Calculated properties

Formula  Space group  Theory  Calculated band gap [eV]
Rh<sub>2</sub>Ti<sub>4</sub>Zn<sub>3</sub>  C2/m  r²SCAN  0.00
CsCu<sub>2</sub>F<sub>7</sub>Tl<sub>2</sub>  Immm  HSE06  3.62